Computed values

When a W6Mo(41-50) slab (No. 148) is calculated with r²SCAN, the surface energy γ is 3.73 J/m².

When the (001) surface of Ba4Bi2O (I4mm) is calculated with r²SCAN, the surface energy γ is 0.34 J/m².

We ran r²SCAN on an In2GeSe(211) slab (No. 122) and found that its surface energy γ is 0.54 J/m².

We ran r²SCAN on a Hf3InC2(0001) slab (No. 194) and found that its surface energy γ is 1.86 J/m².

We ran r²SCAN on a (22-1)-oriented surface of NbO(PO4) (No. 9) (remark: may be polar) and found that its surface energy γ is 1.21 J/m².

We ran r²SCAN on a TiVB2(001) slab (No. 38) and found that its surface energy γ is 2.93 J/m².

We ran r²SCAN on a LiIr3(001) slab (No. 44) and found that its surface energy γ is 2.34 J/m².

When the (001) surface of Ba8La (I4/mmm) is calculated with r²SCAN, the surface energy γ is 0.32 J/m².